Calculated properties

* ordered PbSe0.25S0.75 (P4/mmm): rev-vdW-DF2 (remark: doubtful: the gap is so narrow that the bands may be inverted) mean electron effective mass 0.15 electron masses
* wurtzite GaSb (P63mc): GGA-PBEsol bulk modulus 52 GPa [experimental value: GaSb (F-43m): bulk modulus 56.4 GPa (single crystal, 298 K, from single-crystal elastic constants)]
* theta-CuGa2, (001) in-plane biaxial strain of +3%: DFT-LDA (remark: without LO-TO splitting) highest zone-center phonon frequency 249 cm⁻¹
* ThTc2Si2 (I4/mmm), (001) in-plane biaxial strain of -1.6%: SevenNet-l3i5 (machine-learned potential) volume 18 Å³ per atom